## Ni$_2$CoFe (F$\bar{4}$3m), at 9 GPa
WC results
near-Fermi-level density of states (DOS, window half-width ≈ 0.2 eV): 1.092 states/eV per atom
average v$_F$: 2.230 10⁵ m/s
spin polarisation near the Fermi level: -64.59 %
maximum local spin moment: 2.643 Bohr magnetons

## Co$_8$RuPd (P2/m), under biaxial strain of -2% in the (010) plane
PBEsol results
near-Fermi-level density of states (DOS, window half-width ≈ 0.2 eV): 1.281 states/eV per atom
spin polarisation near the Fermi level: -33.69 %
maximum local spin moment: 1.733 Bohr magnetons
strain energy E$_s$: 12.63 meV per atom
mean in-plane normal stress in the tension-positive convention: -9.035 GPa

## Pt3Pd3GeSi2 (P-62m), +3.6% biaxial strain in the (0001) plane, other dimensions held
PBE results
near-Fermi-level density of states (DOS, window half-width ≈ 0.2 eV): 0.207 states/eV per atom
strain energy E$_s$: 44.53 meV per atom
mean in-plane normal stress in the tension-positive convention: 11.70 GPa

## MoTa$_2$Si$_6$ (C222)
PBE results
near-Fermi-level density of states (DOS, window half-width ≈ 0.2 eV): 0.315 states/eV per atom

## NiPtSi (I$\bar{4}$m2), using the PtPdSi cell parameters
rSCAN results
near-Fermi-level density of states (DOS, window half-width ≈ 0.2 eV): 0.513 states/eV per atom
average v$_F$: 5.725 10⁵ m/s
spin polarisation near the Fermi level: 0.83 %
maximum local spin moment: 0.148 Bohr magnetons

## rock-salt HfN (Fm-3m)
BLYP results
near-Fermi-level density of states (DOS, window half-width ≈ 0.2 eV): 0.330 states/eV per atom
average v$_F$: 10.21 10⁵ m/s

## Cu$_2$OBr$_2$ (Pmmm)
rev-vdW-DF2 results
near-Fermi-level density of states (DOS, window half-width ≈ 0.2 eV): 1.147 states/eV per atom
spin polarisation near the Fermi level: -43.84 %
maximum local spin moment: 0.295 Bohr magnetons

## NiHgSi4 (P4/mmm), at 6 GPa
revPBE results
near-Fermi-level density of states (DOS, window half-width ≈ 0.2 eV): 0.429 states/eV per atom

## Ru$_6$MoW (P$\bar{6}$m2), +2% uniaxial deformation along [0001]
PBE results
near-Fermi-level density of states (DOS, window half-width ≈ 0.2 eV): 1.074 states/eV per atom
strain energy E$_s$: 8.601 meV per atom
stress along the uniaxial loading direction (positive for tension): 9.630 GPa

## Sn$_2$Fe$_3$Mn$_3$N$_2$ (P$\bar{4}$m2)
r2SCAN results
near-Fermi-level density of states (DOS, window half-width ≈ 0.2 eV): 0.799 states/eV per atom
spin polarisation near the Fermi level: -32.30 %
maximum local spin moment: 3.110 Bohr magnetons

## AlInNSb (P3m1), -1% uniaxial deformation along [0001]
r²SCAN+SOC results
near-Fermi-level density of states (DOS, window half-width ≈ 0.2 eV): 0.155 states/eV per atom
strain energy E$_s$: 0.839 meV per atom
stress along the uniaxial loading direction (positive for tension): -1.374 GPa

## LiInO (P4/mmm)
PBEsol results
near-Fermi-level density of states (DOS, window half-width ≈ 0.2 eV): 0.162 states/eV per atom
average v$_F$: 7.453 10⁵ m/s

## Ni$_3$PtSi$_4$ (R3)
PBEsol results
near-Fermi-level density of states (DOS, window half-width ≈ 0.2 eV): 0.381 states/eV per atom

## TaCrAlC (P-3m1)
PBEsol results
near-Fermi-level density of states (DOS, window half-width ≈ 0.2 eV): 0.479 states/eV per atom

## C15 Al$_2$Ca (Fd$\bar{3}$m), ε$_{biax}$ = +3% in the (001) plane, all other strains zero
LDA results
near-Fermi-level density of states (DOS, window half-width ≈ 0.2 eV): 0.478 states/eV per atom
strain energy E$_s$: 16.90 meV per atom
mean in-plane normal stress in the tension-positive convention: 4.133 GPa

## ZrWS$_4$, atomically thin sheet, +0.5% in-plane uniaxial strain perpendicular to the shortest lattice vector
PBEsol results
near-Fermi-level density of states (DOS, window half-width ≈ 0.2 eV): 0.575 states/eV per atom